Simulation summary

crystal; system; theory; remark; result
H₃PO₄-mediated Al–O bond scission in the Al₂O₃ model cluster Al(OH)₂(H₂O)-OAl(OH)₂(H₂O) in water; 3 additional explicit water molecules, 1 M etchant, pathway in which the metal first binds the incoming group; PBE0-D3(BJ)/SMD//B3LYP-D4; "this method missed its lab check; includes the metal's uptake of water; the metal may hold too few waters; forms with a further bridge, which can be much lower, were left out"; "Gibbs energy of the reactant complex relative to the separated reactants (25 °C) -46.1 kJ/mol; Gibbs energy of the first transition state relative to the separated reactants (Al-O forms, 25 °C) -18.6 kJ/mol"
reaction of Zn(OH)(H₂O)₂-OZn(OH)(H₂O)₂ with H2C2O4 in water breaking the Zn-O bond (cluster model of an In, Ga, Zn or Sn oxide such as IGZO or ITO); 3 additional explicit water molecules, 1 M etchant, pathway in which the metal first binds the incoming group; PBE0-D3(BJ)/SMD//B3LYP-D4; "this method missed its lab check; includes the metal's uptake of water; the metal may hold too few waters; forms with a further bridge, which can be much lower, were left out"; "Gibbs energy of the reactant complex relative to the separated reactants (25 °C) -76.3 kJ/mol; Gibbs energy of the first intermediate relative to the separated reactants (with the bond whole and a new group other than water on the metal, 25 °C) -78.9 kJ/mol"
Sn–O bond cleavage in Sn(OH)F₂-OSn(OH)₃ (a cluster model of SnO₂) by HF together with H₃O⁺ in aqueous solution; 3 additional explicit water molecules, 1 M preassociated etchant, incoming ligand binds to the metal first; PBE0-D3(BJ)/SMD//B3LYP-D4; "this method missed its lab check; includes the metal's uptake of water; the metal may hold too few waters; forms with a further bridge, which can be much lower, were left out"; "Gibbs energy of the reactant complex relative to the separated reactants (25 °C) -133.5 kJ/mol; Gibbs energy of the intermediate relative to the separated reactants (with the bond whole and a new group other than water on the metal, 25 °C) -159.3 kJ/mol; Gibbs energy of the second transition state relative to the separated reactants (Sn-O breaks, 25 °C) -84.1 kJ/mol; Gibbs energy of the product complex relative to the separated reactants (25 °C) -150.1 kJ/mol"
the aqueous cleavage of the Si-F bond of Si(SiH3)3-F (a cluster model of silicon after a halogen's etch) by water; 2 further explicit waters, in pure water, associative path; ωB97M-V/C-PCM//B3LYP-D4; this method missed its lab check; "Gibbs energy of the reactant complex relative to the separated reactants (25 °C) 20.0 kJ/mol; Gibbs energy of the first transition state relative to the separated reactants (Si-O forms, 25 °C) 72.6 kJ/mol; Gibbs energy of the first intermediate relative to the separated reactants (adduct, 25 °C) 68.5 kJ/mol; Gibbs energy of the second intermediate relative to the separated reactants (adduct, 25 °C) 87.8 kJ/mol; Gibbs energy of the third transition state relative to the separated reactants (Si-F breaks and 2 H transfers, 25 °C) 90.6 kJ/mol; Gibbs energy of the product complex relative to the separated reactants (25 °C) 32.4 kJ/mol"
acid-hydrolytic rupture of the Si–N linkage of SiF₃-NHSiH₃ (a molecular model of silicon nitride) by H₃O⁺ in aqueous media; no further explicit waters, etchant at 1 mol/L, associative path; LC-ωPBE-D3(BJ)/SMD//B3LYP-D4; "this method missed its lab check; with so few waters the separated reactants lie too high, so the etchant seems too reactive"; "Gibbs energy of the reactant complex relative to the separated reactants (25 °C) 16.8 kJ/mol; Gibbs energy of the first transition state relative to the separated reactants (Si-O forms, 25 °C) 24.8 kJ/mol; Gibbs energy of the intermediate relative to the separated reactants (adduct, 25 °C) -16.9 kJ/mol; Gibbs energy of the second transition state relative to the separated reactants (Si-N breaks and H transfer, 25 °C) 80.6 kJ/mol; Gibbs energy of the product complex relative to the separated reactants (25 °C) -79.0 kJ/mol"
Ge–O bond cleavage in Ge(OH)₃-OSiH₃ (a cluster model of SiGe oxide) by aqueous OH⁻; 1 additional explicit water molecule(s), etchant 1 mol/L, associative pathway; LC-ωPBE-D3(BJ)/SMD//B3LYP-D4; "this method missed its lab check; with so few waters the separated reactants lie too high, so the etchant seems too reactive"; "Gibbs energy of the reactant complex relative to the separated reactants (25 °C) -22.6 kJ/mol; Gibbs energy of the first transition state relative to the separated reactants (Ge-O forms and 2 H transfers, 25 °C) 8.2 kJ/mol; Gibbs energy of the intermediate relative to the separated reactants (adduct, 25 °C) -47.0 kJ/mol; Gibbs energy of the second transition state relative to the separated reactants (Ge-O breaks, 25 °C) -14.6 kJ/mol; Gibbs energy of the product complex relative to the separated reactants (25 °C) -30.3 kJ/mol"
H₃PO₄-mediated Ge–O bond scission in the GeO₂ model cluster Ge(OH)₃-OGe(OH)₃ in water; no further explicit waters, etchant at 1 mol/L, associative path; r²SCAN-D4/SMD//B3LYP-D4; this method missed its lab check; "Gibbs energy of the reactant complex relative to the separated reactants (25 °C) -16.9 kJ/mol; Gibbs energy of the first transition state relative to the separated reactants (Ge-O forms and H transfer, 25 °C) 16.1 kJ/mol; Gibbs energy of the intermediate relative to the separated reactants (adduct, 25 °C) 15.7 kJ/mol; Gibbs energy of the second transition state relative to the separated reactants (Ge-O breaks, 25 °C) 18.9 kJ/mol; Gibbs energy of the product complex relative to the separated reactants (25 °C) -4.4 kJ/mol"
the aqueous oxidation of the Ge-Ge bond of Ge(GeH3)3-GeH3 (a cluster model of germanium) by ClO⁻; 3 further explicit waters, etchant at 1 mol/L, one-step oxidation; ωB97M-V/C-PCM//B3LYP-D4; this method missed its lab check; "Gibbs energy of the reactant complex relative to the separated reactants (25 °C) 40.5 kJ/mol; Gibbs energy of the transition state relative to the separated reactants (2 Ge-O bonds form, Ge-Ge breaks and O-Cl breaks, 25 °C) 114.7 kJ/mol; Gibbs energy of the product complex relative to the separated reactants (25 °C) -284.7 kJ/mol"